HSE06 ΔSCF on r²SCAN geometries run on amorphous mixed oxide of indium, gallium and zinc in the atomic proportions 1:2:1, metal with a share of the trapped electrons at interstitial H (charge -1; with two electrons trapped on metals) (remark: not checked against measurements; a learned potential made the glass; some sites may ionize in a larger cell; some sites include a lasting rearrangement of the glass; most sites are probably less stable than at charge +1) finished: scatter (1σ) of the core-level Zn 2p binding-energy shift (over 10 sites where that is Zn) = 0.33 eV